Calculated properties

According to RPBE on r²SCAN geometries, Sn migration by the vacancy mechanism in Ru2Al3 [I4/mmm] (on Al's site, paired with a vacancy of Al) (remark: the same calculation in r2SCAN missed its lab check; an upper bound) has an extrinsic diffusion activation energy (fixed vacancy concentration) of 1.04 eV.

According to r²SCAN+rVV10, enol-form 1,1,1,5,5,5-hexafluoroacetylacetone on bare GaAs(110) (molecularly adsorbed at 0.74 per nm²) (remark: this method missed its lab check) has an adsorption energy E_ads (negative = exothermic) of -1.02 eV.

According to PBEsol on r²SCAN+rVV10 geometries, V-substituted TiO2 (rutile phase, 4 V replacing Ti, 1 Ti vacancy, 12 f.u. cell) (lowest-energy config. found, stress = 0, SG P1, ideal rutile axes, a ≤ b) (remark: not checked against measurements) has an average a-axis dynamical effective charge of titanium of 5.88 e, a mean titanium dynamical effective charge along the b axis of 5.94 e, an average c-axis Born charge of titanium of 7.52 e, an average a-axis dynamical effective charge of vanadium of 6.09 e, a mean vanadium dynamical effective charge along the b axis of 5.86 e and an average c-axis Born charge of vanadium of 5.94 e.

At the HSE06-D3(BJ)//r²SCAN+rVV10 level, the etch step F2(g) → F (on the site's neighbour Si) + F (on the site's own Si), with the surface's Si-Si parted (the first reaction of F2 near the Si-Si back bond of (*Si)(*SiF)2SiF) on fluorine-terminated silicon (110) with one Si-F bond per top-layer atom (supercell cross-section 1.25 nm²) (remark: r2SCAN+rVV10 missed its lab check on barriers; another bond may react more easily) shows an activation barrier relative to the adsorbed reactants of 0.32 eV, a ΔE_TS vs. isolated reactants of 0.29 eV, an E_a (reverse) of 6.95 eV and an overall energy barrier (largest rise from any state to a later one) of 0.32 eV.

At the ωB97M-V//r²SCAN+rVV10 level, the reaction Al(NMe2)* + F* + HNMe2(g) → Al(NMe2)2* + HF(g) at a top Al atom (originally bonded to 3 F and 3 O) on surface-fluorinated α-Al2O3(0001), 10.2 F nm⁻² (reconstructed surface, 1.37 nm² cell) (remark: not checked against measurements; the surface has many rebuilt forms, and lower ones may exist) shows a ΔE of ligand uptake of 0.11 eV.

At the ωB97M-V//r²SCAN+rVV10 level, the reaction Ga* + F* + NH3(g) → Ga(NH2)* + HF(g) at a top Ga atom (originally bonded to 3 F and 2 O) on fluorinated β-Ga2O3(010), with 11.6 F per nm² (1.37 nm² cell) (remark: not checked against measurements; the surface is metastable, as it has a lower form) shows a ΔE of ligand uptake of -0.49 eV.

At the HSE06 ΔSCF on r²SCAN geometries level, F on O's site next to a vacancy of Si in HfSiO4 [I41/amd] (charge -3, atom: O with 2 Hf at 1.92 to 1.97 Å, 1.8 Å from the defect) (remark: such values missed their lab check) shows an O 1s core-level binding energy shift from the defect-free crystal of -3.22 eV.

At the ωB97X-D3(BJ) level, the entrance-channel complex of the gas-phase Nb(OH)2Cl3 + H2O → Nb(OH)3Cl2 + HCl protolysis (in the singlet electronic state) shows a H-Cl internuclear distance for the bond formed in going from reactants to products of 2.68 Å and a MBO(H–Cl) for the bond formed during the reaction of 0.00.

According to HSE06, an N-decorated O vacancy near the interface of Al2O3 with 4H-SiC(0001) (0.8 Å into the a-Al2O3 from interface 1, (0001) Si face of 4H-SiC in contact with Al2O3) (remark: one site in one model) has a net spin moment, q = -1 of 0.00 Bohr magnetons, a minimum bond length at the N atom (N–Si bond), charge state -1 of 1.673 Å and an IAO atomic charge of N for the defect in charge state -1 of -1.13 e.

According to HSE06//r²SCAN+rVV10, a single Zr atom adsorbed on monolayer 1T-HfS2 (remark: the same calculation in r2SCAN+rVV10 missed its lab check on barriers; assumes that the spin changes freely along the path) has an E_d (hopping, easiest direction) of 1.111 eV.

According to CCSD(T)//ωB97X-D3(BJ), the gas-phase dissociative electron attachment e⁻ + MoCp(NH2)2 → MoCp(NH2) + NH2⁻ (remark: not checked against measurements; a ground state's spin is unsure) has a thermodynamic energy threshold E_thr at 0 K of 2.42 eV.

At the optB88-vdW//rev-vdW-DF2 level, CH2OH adsorbed on Rh(211) precovered with 1.7 (EtCp) per nm² (1.78 nm² cell) (remark: the same calculation in rev-vdW-DF2 missed its lab check on clean surfaces; the clean surface's cell may differ in width) shows an adsorption energy relative to that on the clean surface (positive = destabilized) of 0.06 eV.

At the PBE0-D3(BJ) on r²SCAN+rVV10 geometries level, the reaction Si-O + CH3OH → Si-OCH3 + H-O of one molecule with one Si-O bond in amorphous-phase Zn2SiO4 (at one 1.58 Å bond of the attacked SiO4 unit, selected for low transition-state energy, the leaving O bridging 1 Si and 1 Zn at an angle of 136°) (remark: a learned potential made the glass) shows a calculated zone-centre energy gap of the cell prior to the molecule's arrival of 4.79 eV and a calculated E_g(Γ) of the cell in the reactant complex of 4.98 eV.

At the r2SCAN level, diffusion of Cu along the (20-21)[1-210] symmetric tilt GB in hcp Ru (remark: this method missed its lab check) shows an energy barrier for migration along [1-210] of the pair formed by Cu on a Ru site and a Ru vacancy of 1.26 eV and an energy barrier for migration along [10-1-4] of the pair formed by Cu on a Ru site and a Ru vacancy of 2.57 eV.

According to HSE06 on r²SCAN geometries, a Ga atom (bonded to 4 O at 1.82 to 1.91 Å) in amorphous indium gallium zinc oxide with an atomic ratio of In:Ga:Zn = 1:3:6 (quenched sample no. 8, free of defects) (remark: such values missed their lab check; a learned potential made the glass) has a C_Q (e²qQ/h) of ⁷¹Ga of 16.7 MHz.

According to r²SCAN+rVV10, the reaction Si-C + HCl → Si-Cl + H-C of one molecule with one Si-C bond in amorphous SiOCN with 11 at.% H (Si40O40N18C10H14 model) (for one 1.98 Å Si–C bond selected for low transition-state energy, attacked Si coordinated by 3 O and 1 C, leaving C by 2 H and 2 Si, at 101°, 102° and 140° to the breaking bond) (remark: barely checked against measurements; the glass is a bond-switching model; probably about 0.2 eV too low, to judge by coupled cluster on molecules; includes a lasting rearrangement of the glass; a higher saddle may lie on the way) has a reaction barrier measured from the free molecule and the empty glass of 0.71 eV.

According to detailed balance with unit sticking on RPBE//rev-vdW-DF2, Al(CH3)ClI adsorbed on Al/Cu-terminated θ-CuAl2(101) (remark: the same calculation in rev-vdW-DF2 missed its lab check on binding energies) has a log10(k_d/s⁻¹) for desorption at 200 °C of 10.7, a log10(k_d/s⁻¹) for desorption at 300 °C of 11.8 and a log10(k_d/s⁻¹) for desorption at 400 °C of 12.5.

According to HSE06, P on Si's site next to a vacancy of C in 4H-SiC [P63mc] (on the quasi-cubic site of C and the quasi-cubic site of Si, net spin 1 μB at charge +2 and 0 μB at charge +1, in a metastable form at charge +1) (remark: such energies were too low in their lab check) has a classical (Franck-Condon) emission energy for radiative electron capture at charge +2 of 1.74 eV, a vertical absorption energy for exciting an electron from the defect at charge +1 to the conduction band of 2.65 eV, a vertical emission energy for radiative capture of a hole by the defect in charge state +1 of 0.50 eV and a vertical excitation energy from the VBM to the defect level, initial charge state +2 of 1.40 eV.

At the r²SCAN (VASP) level, O on Ge's site at the I3 (T2) stacking fault on (0001) in Ge [P63/mmc] (charge 0) shows a V_rel (far from the fault) of -12.6 Å³.

According to LAK with a full core hole on r²SCAN geometries, an O atom (neighbours Ga at 1.82 Å (which has 4 O), Zn at 1.97 Å (4 O), In at 2.07 Å (5 O)) in amorphous indium gallium zinc oxide with an atomic ratio of In:Ga:Zn = 3:2:1 (melt-quench model no. 2, without defects, 1 eV smearing, energy calibration from the experimental ZnO peak position) (remark: not checked against measurements; a learned potential made the glass) has an O K-edge absorption cross section at the 1st of 2 peaks of 1.16 Mb and an O K-edge absorption cross section at the 2nd of 2 peaks of 0.35 Mb.

According to PBEsol ΔSCF on r²SCAN+rVV10 geometries, a Cl atom (in Cl4Ta; bonded to Ta, and to Mo of the surface) of reacted TaCl5 (split into Cl4Ta (on Mo and O) and Cl (on Mo)) on Mo(110)-(2×1)-O (θ = 1/2, 3-fold hollow sites) (coverage 0.89 × 10¹⁴ cm⁻²) (remark: not checked against measurements; other products may be lower) has a ΔE_B(Cl 2p3/2) + Φ(adsorbate-free surface), relative to the average over 5 Cl bonded to Ta in gaseous TaCl5 of -1.81 eV.

At the r²SCAN+rVV10 level, a single Re adatom on Ir(111) (remark: this method missed its lab check on metal adatoms) shows an E_b of the adatom relative to the free atom (negative = bound) of -5.549 eV.

At the HSE06 ΔSCF on r²SCAN geometries level, an O atom (neighbours Zn at 1.89 Å (which has 4 O), Zn at 1.91 Å (4 O), Zn at 2.00 Å (3 O), Zn at 2.04 Å (4 O); 3.69 Å from the defect) at an O vacancy holding one H (charge -1; as H on metal; the missing O was bonded to 1 Ga and 3 Zn; nearest metals Ga at 1.8 Å, Zn at 2.1 Å, Zn at 2.2 Å, Zn at 2.8 Å and Zn at 3.2 Å) in amorphous Ga-Zn oxide (Ga:Zn = 1:2) (remark: not checked against measurements; a learned potential made the glass; metals trap two of the electrons, and in HSE06 such forms are almost never as stable as charge +1; without the cell's charged background, about 0.2 eV higher per unit of positive charge) shows an O 1s BE shift vs. mean O BE of the defect-free film of -0.14 eV.

According to ωB97M-V/SMD//B3LYP-D4, the first transition state (TS1) of aqueous Si–N bond cleavage by H2O, assisted by NH3, in the Si(NHSiH3)(NH2)2-NH2 cluster model of silicon nitride (3 further explicit waters, etchant at 1 mol/L, associative path; at this point: Si-O forms and H transfer) has a Wiberg bond index of the Si–N bond to the leaving group of 0.74, an IAO partial charge of the central Si of 1.70 e, a net atomic charge of the leaving N from IAO population analysis of -0.99 e and a Si-O WBO (bond being formed) of 0.34.